Q: What does VASP (LDA) give for Cd knocked out of GaP at −2.5% strain?
A: The threshold displacement energy is 10.7 eV, the critical electron energy for knock-on displacement is 395 keV, the E_f(FP) is 4.44 eV and the energy barrier to the displaced atom's return is 0.522 eV.

Task: estimate the VASP (LDA) result for In knocked out of AlAs.
Answer: threshold displacement energy 11.1 eV, critical electron energy for knock-on displacement 414 keV, E_f(FP) 5.32 eV and pair relaxation volume -5.37 Å³